NaZnPO<sub>4</sub> (sodium zinc phosphate) [#14], (010) surface plane / r²SCAN+rVV10 / IP: 6.4 eV